* AlIn2PSb2 (I-4m2): DFT-PBEsol mean atomic volume 29.6 Å^3/atom